Computed values

gaseous Ni(CO)2(OH2), name: aquadicarbonylnickel by B2GP-PLYP-D3(BJ)//ωB97X-D3(BJ) (remark: not checked against measurements; the double hybrid and the other functionals disagree; spin-contaminated) -> adiabatic electron affinity (anion is a weakly bound complex of fragments) -1.68 eV, vertical detachment energy (VDE) of the anion as a loosely bound fragment complex -0.65 eV